Computed values

Formula & Space group & System & Method & Result & lab value \\
\hline
Ga$_{2}$LaN$_{3}$(0 1 0) surface & Cmc2$_{1}$ & - & r2SCAN & surface formation energy 1.21 J m-2 & - \\
2H-TaS2 & P63/mmc & - & vdW-DF3-opt2 & magnetic moment per atom 0.00 μB/atom & - \\
Cd2Sc3SbS8 & R-3m & start: r²SCAN, carriers: holes & G0W0 from r2SCAN & G₀W₀ quasiparticle hole mass in the direction of smallest mass 0.26 m_e; maximum directional hole effective mass (G₀W₀) 2.75 m_e; assured G0W0 hole DOS effective mass 2.61 m_e; p-type Fermi surface complexity factor N$_{v}$*K* from G0W0 9.2; assured hole complexity factor (G0W0) 8.4 & - \\
CaPo & P6$_{3}$/mmc & temperature: 300 & r2SCAN+rVV10 & r2SCAN Boltzmann-transport lattice thermal conductivity κ$_{l}$ along the best-conducting direction at 300 K 4.19 W/mK; average LTC at 300 K excluding isotope scattering, from r2SCAN Boltzmann transport calculations 4.10 W/mK; relative weight of four-phonon processes in the scattering of heat-conducting phonons at 300 K (r2SCAN Boltzmann transport) 13.3 %; Λ$_{50}$ at 300 K (phonon BTE, r2SCAN) 44.8 nm; r2SCAN-BTE κ$_{l}$ ∥ a at 300 K 4.04 W/mK; b-axis lattice thermal conductivity at 300 K from the Boltzmann transport equation with r2SCAN 4.04 W/mK & - \\
C$_{12}$H$_{10}$ & P2$_{1}$/c & - & HSE06+D3 & V/N 9.1 Å³ per atom & - \\
AlHf$_{4}$S$_{8}$ & F-43m & - & r2SCAN+rVV10 & elastic shear modulus 35 GPa; Young's modulus 92 GPa & - \\
Ga$_{11}$O$_{48}$Ti$_{2}$V$_{11}$ & P1 & - & r2SCAN & ρ$_{calc}$ 5.16 g/cc; energy relative to the most stable decomposition products 39 meV per atom; energy of cohesion 5.55 eV/atom & - \\
GeTe & P213 & - & r2SCAN & ρ$_{calc}$ 6.04 g/cc; energy relative to the most stable decomposition products 65 meV per atom; energy of cohesion 3.08 eV/atom & GeTe (R3m): density 6.14 g/cm³, cohesive energy 589 kJ/mol (heats of formation) \\
N$_{2}$OSi$_{2}$ & Cmc2$_{1}$ & - & r2SCAN, static, by perturbation theory & maximum static SHG coefficient for parallel polarizations 0.97 pm/V; static Kurtz–Perry effective NLO coefficient d$_{KP}$ 0.69 pm/V & - \\
Al7Sb9 & F-43m & (311) surface & r2SCAN+rVV10 & surface formation energy 0.63 J m-2 & - \\
OSc & P-6m2 & - & r2SCAN & magnetic moment per atom 0.00 μB/atom & - \\
CuPt3BS5 & P2221 & (150) surface & r2SCAN & surface formation energy 0.86 J m-2 & - \\
Ir$_{2}$O$_{6}$W & P4$_{2}$/mnm & - & r2SCAN+U & elastic shear modulus 82 GPa; Young's modulus 223 GPa & - \\
Al$_{8}$BeO$_{16}$Zn$_{3}$ & P-4m2 & - & r2SCAN & maximum acousto-optical figure of merit n⁶p²/(ρv³) for longitudinal sound waves 0.37 10⁻¹⁵ s³/kg; max. Brillouin FOM (n⁷p²/ρv) 2.0 10⁻⁹ m² s/kg; dn_avg/dP -1.06 10⁻³ per GPa; largest stress-optical coefficient 2.40 per TPa & - \\
Ir$_{6}$LiMn(3 3 1) surface & Fm-3m & - & r2SCAN & surface formation energy 2.37 J m-2 & - \\
KNa2Pb3Mg3In3Se12 & Imma & no spin & r2SCAN & ρ$_{calc}$ 5.77 g/cc; energy of cohesion 3.25 eV/atom & - \\
Mg$_{4}$PdRh & I422 & - & r2SCAN & enthalpy of formation -0.47 eV/atom & - \\
Cd$_{17}$Ge$_{2}$Te$_{17}$ & Pmm2 & gap: HSE06, wavelength: 589, thickness: 500 & HSE06 (with r2SCAN's spin-orbit coupling added) & theoretical E$_{g}$^SOC 0.81 eV; theoretical difference between the minimum direct and fundamental band gaps including spin–orbit coupling 0.00 eV & - \\
Nd2WO6 & P212121 & - & r2SCAN+U & enthalpy of formation -3.20 eV/atom & Nd2WO6 (C2/c): formation enthalpy -2831 kJ/mol \\
RuSc$_{2}$Tc$_{3}$(0001) surface & P6$_{3}$/mmc & - & r2SCAN & E$_{vac}$ − E$_{F}$ 2.95 eV & - \\
MgPd & P4/mmm & - & r2SCAN & magnetic moment per atom 0.00 μB/atom & - \\
ZrPtSn & F-43m & temperature: 300, bands: hse06, carriers: holes, doping: 19 & strained cells' levels (r2SCAN, without spin-orbit coupling) & deformation potential constant for holes 2.0 eV & - \\
Ag$_{2}$CrIO$_{6}$ & R3 & - & r2SCAN & enthalpy of formation -0.81 eV/atom & - \\
Zn3Zr2TiN6 & P31m & - & r2SCAN & enthalpy of formation -1.08 eV/atom & - \\
GeSbSe & Pnna & temperature: 600, bands: hse06, carriers: electrons, doping: 19 & AMSET without the carriers' screening of phonons (r2SCAN's bands fitted to HSE06's, with spin-orbit coupling) & electron POP scattering rate at 600 K (undoped crystal) 84.9 per ps; Seebeck coefficient calculated with AMSET at 600 K and an electron concentration of 10¹⁹ cm⁻³ -364 uV/K & - \\
Rb4SnO4 & P212121 & (110) surface & r2SCAN & ionization potential (IP) 3.18 eV & - \\
ZnBe4Se5 & R3m & - & DD-r2SCANH with spin-orbit coupling & DD-r2SCANH minimum direct gap minus fundamental gap 1.01 eV & - \\
GeSi$_{5}$TaW$_{2}$(1 3 -1) surface & C2 & - & r2SCAN & surface formation energy 1.88 J m-2 & - \\
Cu2ZnTi2Ta2O12 & Pnn2 & - & r2SCAN+U & enthalpy of formation -2.56 eV/atom & - \\
β-Si$_{2}$U & P6/mmm & - & r2SCAN & chroma C* 3; CIELAB L* 78; a* 1; b* value 3; minimum principal-axis plasma energy ħω_p,min 2.70 eV; ratio of the two largest principal plasma energies (smaller/larger) 0.53 & - \\
AgCuSb2Se4 & P-1 & - & r2SCAN with the gap of HSE06, with independent particles & n$_{max}$ at 1550 nm 3.88 & - \\
O$_{26}$Sn$_{4}$Ti$_{9}$ & P4$_{2}$/mnm & - & B3LYP, of the electrons alone, at long wavelengths & birefringence Δn 0.162; RI 2.315 & - \\